Computed values

Compound  System  Method  Remark  E(0/-1) − EV, with EV of InAs [eV]
H_i near HfO₂/In-terminated InAs(001)  1.8 Å into the InAs from interface 1, the upper cation-terminated (001) face of InAs against HfO2, bonded to 1 O at charge +1, bonded to 1 In at charge -1  r2SCAN meta-GGA  one site in one model; one charge is only metastable; the same calculation in HSE06 missed its lab check  -0.05